Simulation summary

Calculations on Co2PdNi (P-6m2) with DFT (PBEsol) yield a density of states within about 0.4 eV of the Fermi level of 1.135 states/eV per atom, a spin polarisation near the Fermi level of -66.79 % and a largest spin moment on one atom of 1.803 μB.
Calculations on a neutral Al vacancy in InAlBSb3 (Imm2) (30-atom cell) with r2SCAN+SOC yield a density of states within about 0.4 eV of the Fermi level of 0.237 states/eV per atom.
Calculations on Pb substituting for Bi in AmBi (R-3m) (1 in 14) with DFT (PBEsol) (remark: doubtful) yield a density of states within about 0.4 eV of the Fermi level of 2.239 states/eV per atom.
With hybrid DFT (HSE06), we obtain for a neutral Zn-on-Ag antisite defect (ZnAg) (site 4 of 4) in tetragonal Ag$_{9}$Zn$_{2}$Ga (P4/mmm) (24-atom simulation cell) a density of states within about 0.4 eV of the Fermi level of 0.243 states/eV per atom.
With HISS, we obtain for a Ga-on-Si substitution (GaSi) (next to 4 Hf and 4 Si) in monoclinic HfSi$_{2}$ (C2/c) (1 out of 20) a density of states within about 0.4 eV of the Fermi level of 0.161 states/eV per atom.
With HISS, we obtain for a Li-on-Ni substitution (LiNi) in tetragonal Ca$_{2}$NiAgC (P4/mmm) (dopant: Li, 25%) a density of states within about 0.4 eV of the Fermi level of 0.305 states/eV per atom.
Calculations on a neutral Ta vacancy (site 4 of 5) in Ta14WMo (P4/mmm) (32-atom cell) with DFT (PBEsol) yield a density of states within about 0.4 eV of the Fermi level of 1.135 states/eV per atom.
With DFT (PBEsol), we obtain for tetragonal CrNi$_{2}$Rh (P4/mmm) a density of states within about 0.4 eV of the Fermi level of 1.218 states/eV per atom, a spin polarisation near the Fermi level of 52.53 % and a largest spin moment on one atom of 1.800 μB.